Computed values

PBEsol predicts that cubic Hf8CN [Fm-3m, No. 225] (on the lattice of Ti8CN) has a lowest optical-branch frequency at the BZ center (negative for an imaginary mode) of -31.99 cm^-1. r2SCAN gives rhombohedral ordered Ba0.8Sr0.2Te [R-3m, No. 166] (+3.6% uniaxial strain along [0001], other dimensions held) a lowest optical-branch frequency at the BZ center (negative for an imaginary mode) of 32.23 cm^-1. PBEsol gives orthorhombic TiAgCuFr2S4 [C222, No. 21] a lowest optical-branch frequency at the BZ center (negative for an imaginary mode) of 23.24 cm^-1, an average ε∞ of 5.626 and an orientationally averaged refractive index in the long-wavelength limit of 2.372. PBEsol gives Sr2HfO4 [Pbam] (+3% biaxial strain in the (001) plane) a lowest optical-branch frequency at the BZ center (negative for an imaginary mode) of 58.63 cm^-1. PET-OMat-S (machine-learned potential) gives HgAl4Sb4S [R3m] a lowest optical-branch frequency at the BZ center (negative for an imaginary mode) of 22.03 cm^-1. PBEsol predicts that Ir2PdGa3 [P4/mmm] (+1.5% shear strain between [100] and [001]) has a lowest optical-branch frequency at the BZ center (negative for an imaginary mode) of 53.56 cm^-1. HSE06+D3 gives orthorhombic SnCl3Br [Pmn21, No. 31] a lowest optical-branch frequency at the BZ center (negative for an imaginary mode) of 22.30 cm^-1. PBEsol gives monoclinic lutetium sulfide (Lu2S3) [C2/c, No. 15] a lowest optical-branch frequency at the BZ center (negative for an imaginary mode) of 74.29 cm^-1, a mean phonon thermal conductivity κph at a temperature of 300 K of 4.262 W/m·K and an average lattice thermal conductivity of the isotopically pure crystal at 300 K of 4.281 W/m·K. PET-OMAD-S (machine-learned potential) predicts that tetragonal Zn3AuIr2 [P4/mmm, No. 123] has a lowest optical-branch frequency at the BZ center (negative for an imaginary mode) of 76.82 cm^-1. PET-OMAD-S (machine-learned potential) predicts that tetragonal SnAuCa2 [P4/mmm, No. 123] has a lowest optical-branch frequency at the BZ center (negative for an imaginary mode) of 64.47 cm^-1. PBEsol gives tetragonal Ga7PSb6 [I-4m2, No. 119] a lowest optical-branch frequency at the BZ center (negative for an imaginary mode) of 36.60 cm^-1. r2SCAN+rVV10 gives trigonal PtSnTi2S8 [P3m1, No. 156] a lowest optical-branch frequency at the BZ center (negative for an imaginary mode) of 19.93 cm^-1. HSE06 gives CdZn2Te3 [P3m1] a lowest optical-branch frequency at the BZ center (negative for an imaginary mode) of 32.85 cm^-1. r2SCAN gives tetragonal Hg3La2Ba [P4/mmm, No. 123] a lowest optical-branch frequency at the BZ center (negative for an imaginary mode) of 37.04 cm^-1. PBEsol predicts that SrCa2Tl2As4 [C2/m] has a lowest optical-branch frequency at the BZ center (negative for an imaginary mode) of 41.56 cm^-1. vdW-DF-C09 gives CdSiS3 [R-3] a lowest optical-branch frequency at the BZ center (negative for an imaginary mode) of 55.56 cm^-1. PET-OMat-S (machine-learned potential) predicts that rhombohedral ZnCuPtSr [R3m, No. 160] has a lowest optical-branch frequency at the BZ center (negative for an imaginary mode) of 66.39 cm^-1. PBEsol predicts that tetragonal dinickel boride (Ni2B) [I4/mcm, No. 140] has a lowest optical-branch frequency at the BZ center (negative for an imaginary mode) of 159.2 cm^-1. LDA gives trigonal ordered Sn0.25Ge0.625Si0.125 [P3m1, No. 156] (+3% uniaxial strain along [0001]) a lowest optical-branch frequency at the BZ center (negative for an imaginary mode) of 44.28 cm^-1. PET-MAD-S 1.6 (machine-learned potential) predicts that Zr2Ti3VO2 [Imm2] (-3.6% uniaxial strain along [010]) has a lowest optical-branch frequency at the BZ center (negative for an imaginary mode) of 123.6 cm^-1. r2SCAN predicts that Ra4SbP3H4 [R3m] has a lowest optical-branch frequency at the BZ center (negative for an imaginary mode) of 37.67 cm^-1. MACE-MPA-0 (machine-learned potential) gives tetragonal ZrCdAg2O4 [I-4, No. 82] a lowest optical-branch frequency at the BZ center (negative for an imaginary mode) of 30.68 cm^-1. r2SCAN predicts that Ti3Ir2Pt [P4/mmm] (+2.4% biaxial strain in the (001) plane) has a lowest optical-branch frequency at the BZ center (negative for an imaginary mode) of 57.52 cm^-1. r2SCAN+rVV10 gives rhombohedral Sn3Te4 [R-3m, No. 166] a lowest optical-branch frequency at the BZ center (negative for an imaginary mode) of 26.01 cm^-1.